Simulation summary

* CuInAlTe₄ (P3̄m1): r2SCAN+rVV10 volume 29.9 Å³/atom
* Ta₂Cr₃Pd₇ (P3̄m1): DFT (r2SCAN) volume 15.2 Å³/atom
* TiAuP (I4/mmm): r2SCAN+rVV10 volume 17.2 Å³/atom
* NiTe₃O₈ (Ia3̄): HSE06+D3 volume 12.4 Å³/atom
* Zr5Al3C2 (Cmcm), no spin: DFT (r2SCAN) volume 17.3 Å³/atom
* Sc₂InN₂ (Pmmn): DFT (r2SCAN) volume 14.6 Å³/atom
* Fe₅Co₃ (P4/mbm): DFT (r2SCAN) volume 11.4 Å³/atom
* LiScVO₄ (Cmcm): DFT (r2SCAN) volume 11.2 Å³/atom